crystal; symmetry; case; method; remark; result
Y2AgGe6; Amm2; on the lattice of Y2CuGe6; PBEsol; doubtful: the k-mesh, or the interpolation on it, may be too coarse; near-Fermi-level density of states (DOS, window half-width ≈ 0.2 eV) 0.247 states/eV per atom
Tl2PbBr4; C2/m; -3.6% uniaxial strain along [100], other dimensions held; r2SCAN; -; conduction-band effective mass 0.28 m_0
C4H8N10O8; P-1; -0.8% biaxial strain in the (010) plane; rVV10; -; "E_strained − E_unstrained 0.128 meV atom⁻¹; mean in-plane stress (negative in compression) -0.262 GPa"
ZrTi2MoZn2; Cmmm; +3% uniaxial strain along [001]; r2SCAN+SOC; -; average volume per atom 16.6 Å³/atom
TiBiO3; Pm-3m; -; LDA; -; near-Fermi-level density of states (DOS, window half-width ≈ 0.2 eV) 0.482 states/eV per atom
Rh2SiAs; Pmc21; -; WC; doubtful: it includes the strain energy of another functional's geometry; formation energy from the elements -0.65 eV per atom
LaCo6As2; P4/mmm; -; BLYP; -; average volume per atom 15.7 Å³/atom
As3AuO6; C2/m; at 2 GPa; PBEsol; -; average volume per atom 13.2 Å³/atom
Ga8Te5Se3; Pm; Pm order with 19% unlike pairs; PET-OMat-S+D3(BJ) (machine-learned potential); -; average volume per atom 28.0 Å³/atom
Ge2Te5; C2/m; -; PBEsol; -; average volume per atom 29.9 Å³/atom
MoRu4Ge3; I4/mmm; -; PET-OMat-S (machine-learned potential); -; "elastic modulus C44 53.13 GPa; Voigt-Reuss-Hill Poisson ratio ν_VRH 0.398; polycrystalline longitudinal sound velocity 5.120 km s⁻¹; transverse sound velocity v_t of the polycrystalline aggregate 2.110 km s⁻¹; Debye temperature from elastic constants 292.9 K"
C8H21NO4Se; P-1; -; HSE06+D3(BJ); -; computed minimum direct band gap 6.003 eV